[TASK] N substituting for O near the a-SiO2/a-InGaZnO4 interface, 1.3 Å from interface 1 in a-InGaZnO4, coordinated by 1 Ga and 2 In (remark: one site in one model; a metastable level in HSE06; the glass itself may hold the carrier; includes a wider rearrangement of the stack; not converged with the cell's size; the same calculation in HSE06 missed its lab check): +2/+1 CTL referenced to the VBM of amorphous InGaZnO4 = 0.87 eV